First-principles data

compound; symmetry; case; method; result
yttrium zinc nickel selenide (Y₂ZnNiSe₅); P1, #1; -; r²SCAN+rVV10; "density 5.10 g/cm3; decomposition energy ΔEd (compound minus competing phases) 69 meV atom⁻¹; E_coh 4.61 eV atom⁻¹; total DOS at the Fermi energy 0.07 per eV per atom"
Zn₄CO; Pm, #6; -; r2SCAN meta-GGA; "density 6.16 g/cm3; decomposition energy ΔEd (compound minus competing phases) 108 meV atom⁻¹; E_coh 3.16 eV atom⁻¹; total DOS at the Fermi energy 0.16 per eV per atom"
samarium europium nickel carbide (Sm₄EuNi₃C); P2₁/m, #11; -; r2SCAN meta-GGA; "density 7.78 g/cm3; decomposition energy ΔEd (compound minus competing phases) 108 meV atom⁻¹; total DOS at the Fermi energy 0.76 per eV per atom"
Cr7Ge; Pm-3; -; r2SCAN meta-GGA; "density 6.85 g/cm3; decomposition energy ΔEd (compound minus competing phases) 210 meV atom⁻¹; E_coh 3.33 eV atom⁻¹; total DOS at the Fermi energy 0.23 per eV per atom"
CuSn2O3; P-1; -; r²SCAN+rVV10; "density 7.27 g/cm3; decomposition energy ΔEd (compound minus competing phases) 54 meV atom⁻¹; E_coh 4.68 eV atom⁻¹; total DOS at the Fermi energy 0.08 per eV per atom"
yttrium molybdenum aluminum carbide (YMoAlC); I4mm, #107; -; r2SCAN meta-GGA; "density 5.67 g/cm3; decomposition energy ΔEd (compound minus competing phases) 267 meV atom⁻¹; E_coh 5.44 eV atom⁻¹; total DOS at the Fermi energy 0.76 per eV per atom"
La2NbO5; Cm; -; r2SCAN meta-GGA; "density 5.91 g/cm3; decomposition energy ΔEd (compound minus competing phases) 85 meV atom⁻¹; E_coh 6.95 eV atom⁻¹"
hexagonal Mn3Ge; P63/mmc; -; r2SCAN meta-GGA; "density 7.22 g/cm3; decomposition energy ΔEd (compound minus competing phases) 36 meV atom⁻¹; E_coh 3.51 eV atom⁻¹; total DOS at the Fermi energy 0.59 per eV per atom"
GeAs₂Se₅; R3̄m, #166; nonmagnetic calculation; r²SCAN+rVV10; "density 5.60 g/cm3; E_coh 3.08 eV atom⁻¹; total DOS at the Fermi energy 0.218 per eV per atom"
gold aluminum silicide (Au₂Al₃Si₅); Cmcm, #63; -; r2SCAN meta-GGA; "density 5.24 g/cm3; decomposition energy ΔEd (compound minus competing phases) 85 meV atom⁻¹; E_coh 4.24 eV atom⁻¹; total DOS at the Fermi energy 0.19 per eV per atom"
CaC₂As₂; Pm, #6; -; r2SCAN meta-GGA; "density 4.02 g/cm3; decomposition energy ΔEd (compound minus competing phases) 52 meV atom⁻¹; E_coh 5.09 eV atom⁻¹; total DOS at the Fermi energy 0.11 per eV per atom"
scandium vanadium telluride (ScVTe₂); P3̄m1, #164; -; r²SCAN+rVV10; "density 6.07 g/cm3; decomposition energy ΔEd (compound minus competing phases) 80 meV atom⁻¹; E_coh 4.52 eV atom⁻¹; total DOS at the Fermi energy 0.60 per eV per atom"
cobalt hafnium tin oxide (CoHfSnO₆); P321, #150; -; r²SCAN+U+rVV10; "density 7.64 g/cm3; decomposition energy ΔEd (compound minus competing phases) 95 meV atom⁻¹"
Al₂CdGeP₄; I4̄, #82; -; r2SCAN meta-GGA; "density 3.52 g/cm3; decomposition energy ΔEd (compound minus competing phases) 29 meV atom⁻¹; E_coh 3.64 eV atom⁻¹"
YAl3N4; Pmn21; -; r2SCAN meta-GGA; "density 4.05 g/cm3; decomposition energy ΔEd (compound minus competing phases) 85 meV atom⁻¹; E_coh 5.88 eV atom⁻¹"
Na-Os-Pb compound Na₃Os₅Pb₂; P2/m, #10; -; r2SCAN meta-GGA; "density 10.88 g/cm3; decomposition energy ΔEd (compound minus competing phases) 100 meV atom⁻¹; E_coh 4.98 eV atom⁻¹; total DOS at the Fermi energy 0.53 per eV per atom"
platinum phosphide (Pt₃P₄); P1̄, #2; -; r²SCAN+rVV10; "density 10.65 g/cm3; decomposition energy ΔEd (compound minus competing phases) 68 meV atom⁻¹; E_coh 5.29 eV atom⁻¹; total DOS at the Fermi energy 0.17 per eV per atom"
RbAgFeF6; Pnma; -; r²SCAN+U; "density 4.35 g/cm3; decomposition energy ΔEd (compound minus competing phases) 5 meV atom⁻¹"
chromium tungsten oxide (CrWO₄); I4₁md, #109; -; r²SCAN+U; "density 7.76 g/cm3; decomposition energy ΔEd (compound minus competing phases) 10 meV atom⁻¹"
CsTlFeCrVO5(PO4); C2/m; -; r²SCAN+U; "density 4.81 g/cm3; decomposition energy ΔEd (compound minus competing phases) 28 meV atom⁻¹"
calcium sulfide (CaS₂); Pa3̄, #205; -; r2SCAN meta-GGA; "density 2.37 g/cm3; E_coh 4.20 eV atom⁻¹"
NiSc2Ti3N6; C2/m; -; r2SCAN meta-GGA; "density 4.87 g/cm3; decomposition energy ΔEd (compound minus competing phases) 54 meV atom⁻¹; E_coh 6.29 eV atom⁻¹; total DOS at the Fermi energy 0.19 per eV per atom"
Lu-Mn-Al compound LuMnAl₂; Cmcm, #63; -; r2SCAN meta-GGA; "density 6.44 g/cm3; decomposition energy ΔEd (compound minus competing phases) 64 meV atom⁻¹; E_coh 4.07 eV atom⁻¹; total DOS at the Fermi energy 0.48 per eV per atom"
chromium ruthenium sulfide (Cr₂RuS₅); Cm, #8; -; r²SCAN+rVV10; "density 4.67 g/cm3; decomposition energy ΔEd (compound minus competing phases) 91 meV atom⁻¹; E_coh 4.54 eV atom⁻¹"
copper zinc germanide (Cu₂ZnGe₂); P3̄m1, #164; -; r2SCAN meta-GGA; "density 6.81 g/cm3; decomposition energy ΔEd (compound minus competing phases) 33 meV atom⁻¹; E_coh 3.42 eV atom⁻¹; total DOS at the Fermi energy 0.17 per eV per atom"
barium gallium selenide (Ba₂GaSe₃); C2, #5; -; r2SCAN meta-GGA; "density 4.53 g/cm3; decomposition energy ΔEd (compound minus competing phases) 84 meV atom⁻¹; E_coh 4.16 eV atom⁻¹"
ZnGaPO; P21; -; r²SCAN+rVV10; "density 4.72 g/cm3; decomposition energy ΔEd (compound minus competing phases) 65 meV atom⁻¹; E_coh 3.83 eV atom⁻¹; total DOS at the Fermi energy 0.03 per eV per atom"
NiGe₂O₅; P1, #1; -; r²SCAN+U; "density 5.68 g/cm3; decomposition energy ΔEd (compound minus competing phases) 76 meV atom⁻¹"
barium terbium telluride (Ba₅TbTe₃); P1̄, #2; -; r2SCAN meta-GGA; "density 4.75 g/cm3; decomposition energy ΔEd (compound minus competing phases) 36 meV atom⁻¹; total DOS at the Fermi energy 0.35 per eV per atom"
lanthanum yttrium gallium oxide (LaY₂GaO₆); Cmc2₁, #36; -; r2SCAN meta-GGA; "density 5.69 g/cm3; decomposition energy ΔEd (compound minus competing phases) 24 meV atom⁻¹; E_coh 6.61 eV atom⁻¹"
Y₃O₃TeCl; P4mm, #99; -; r²SCAN+rVV10; "density 5.25 g/cm3; decomposition energy ΔEd (compound minus competing phases) 146 meV atom⁻¹; E_coh 6.41 eV atom⁻¹; total DOS at the Fermi energy 0.12 per eV per atom"
VSrO₃F; R3, #146; -; r2SCAN meta-GGA; "density 3.94 g/cm3; decomposition energy ΔEd (compound minus competing phases) 12 meV atom⁻¹; E_coh 5.81 eV atom⁻¹"